Simulation summary

a-InGaZnO<sub>4</sub> cooled at a rate of 3 × 10¹² K/s, In atom (neighbours O at 2.16, 2.23, 2.26, 2.27 and 2.29 Å; H at 1.80 Å; nearest metal Ga at 3.17 Å; 1.8 Å from the defect) at an O vacancy holding one H (charge -1; as H on metal; the missing O was bonded to 3 In; nearest metals In at 1.6 Å, In at 2.1 Å, In at 2.2 Å, Ga at 2.9 Å and Ga at 3.5 Å) by r2SCAN ΔSCF (remark: not checked against measurements; a learned potential made the glass; metals trap two of the electrons, and in HSE06 such forms are almost never as stable as charge +1; without the cell's charged background, about 0.2 eV higher per unit of positive charge) -> core-level In 3d binding-energy shift (relative to its element's mean in the defect-free film) 0.01 eV